{"formula": "HfZrO4 (HZO)", "sg": "Pc", "case": "Al_Zr–La_Hf center, polar orthorhombic phase, Hf and Zr in alternate (001) planes, charge -1, spin 1/2, about C1 symmetry, nucleus: Zr with 7 O at 2.02 to 2.36 Å, 3.66 Å from the atom with the most spin", "xc": "r²SCAN on HSE06 geometries", "remark": "this charge is never the stable one", "⁹¹Zr quadrupole coupling constant CQ [MHz]": -28.4, "integrated spin magnetization in the atom's Voronoi volume [electrons]": -0.002}